Calculated properties

r²SCAN run on Y₄N₂Te₃ [#12] finished: minimum nearest-neighbour distance = 2.149 Å
HSE06 run on Pb₅CdS₆ [#12] finished: minimum nearest-neighbour distance = 2.751 Å
r²SCAN run on Ca6O5F [C2/m] finished: minimum nearest-neighbour distance = 2.316 Å
r²SCAN run on Sc₄FeBi [#15] finished: minimum nearest-neighbour distance = 2.561 Å
r²SCAN run on Nb₆CP₂ [#12] finished: minimum nearest-neighbour distance = 2.200 Å
r²SCAN run on Rh₇In₃ [#12] finished: minimum nearest-neighbour distance = 2.662 Å
HSE06 run on Sc₄GeO₈ [#12] finished: minimum nearest-neighbour distance = 1.873 Å
HSE06 run on Li3SbNi2O6 [C2/m] finished: minimum nearest-neighbour distance = 1.978 Å
r²SCAN run on Ti₃V₂C₅ [#12] finished: minimum nearest-neighbour distance = 2.095 Å
r²SCAN run on Nb₂VC₂ [#12] finished: minimum nearest-neighbour distance = 1.982 Å
HSE06 run on Pb₄AsI₅ [#12] finished: minimum nearest-neighbour distance = 2.957 Å
HSE06 run on WSi2O6 [C2/c] finished: minimum nearest-neighbour distance = 1.593 Å
HSE06 run on K₂HSBr [#11] finished: minimum nearest-neighbour distance = 1.344 Å
r²SCAN run on MgCoZn12 [C2/m] finished: minimum nearest-neighbour distance = 2.545 Å
r²SCAN run on FrRbCu2Te2 [Cm] finished: minimum nearest-neighbour distance = 2.524 Å
r²SCAN run on Ca₄Rh₂Zn₃ [#12] finished: minimum nearest-neighbour distance = 2.522 Å
HSE06 run on Cs₂In₂As₂O [#12] finished: minimum nearest-neighbour distance = 2.079 Å
r²SCAN run on La₃IrPt [#12] finished: minimum nearest-neighbour distance = 2.835 Å
HSE06 run on Ag₂HgSnS₃Te [#8] finished: minimum nearest-neighbour distance = 2.416 Å
r²SCAN run on PdTeSe [P21/m] finished: minimum nearest-neighbour distance = 2.571 Å
r²SCAN run on Ir₂Co₅ [#12] finished: minimum nearest-neighbour distance = 2.558 Å
PBEsol run on Ce₂Br₅ [#11] finished: minimum nearest-neighbour distance = 2.950 Å
r²SCAN run on LaMoO₄ [#15] finished: minimum nearest-neighbour distance = 1.850 Å
HSE06 run on RbKSb₂S₄ [#5] finished: minimum nearest-neighbour distance = 2.421 Å